Simulation summary

crystal, space group, theory, elastic constant C44 [GPa], elastic constant C55 [GPa], elastic constant C66 [GPa]
Ga4Al5, #65, r2SCAN, 11.1, 20.9, 25.9